* BaCdF₄ [P4/mmm]: LDA (remark: doubtful: the cell and its end members may not have kept one structure) energy of mixing from CdF2 and BaF2 in the Fm-3m structure 78.74 meV/atom